DFT results

Sr2ZnAl [Amm2] by r2SCAN+rVV10 -> net magnetic moment 0.00 μB/atom
La10C4I15 [P-1] by r2SCAN+rVV10 -> mean ε2 of the transitions between bands from 800 to 2500 nm 4.6, mean absorption of a small sphere in water from 700 to 1350 nm 5.7 μm² per μm³, mean absorption of a small sphere in water from 400 to 700 nm 10.9 μm² per μm³
ScIn3S6 [R3] by r2SCAN -> density 4.38 g/cm³, energy above competing phases 38 meV/atom, cohesive energy 3.97 eV/atom
1T-hafnium ditelluride [P-3m1] by r2SCAN -> bulk modulus 20 GPa
Sr3Ir [Cmcm] by rev-vdW-DF2 -> exfoliation energy 42.3 meV/Å²
CaGa4O7 [C2/c], (111) surface by r2SCAN -> ionization energy 6.32 eV
Y4P2Cl3 [P-3m1] by anisotropic Eliashberg theory in PBEsol -> superconducting temperature by anisotropic Eliashberg theory 1.2 K
Cu2ZnSiTeS3 [Cm] by HSE06 -> calculated band gap 1.86 eV